In in place of one Si atom in the top plane of the Si/Ti-terminated TiSi(210) surface, axes b < c < a | rev-vdW-DF2 | h_In above the clean-surface top atomic plane 0.49 Å | In displacement from the ideal lattice site 0.49 Å | nearest In–Si separation 2.63 Å | nearest In–Ti separation 2.75 Å | Bader net atomic charge Q(In) -0.61 e | maximum displacement of the host atoms 0.15 Å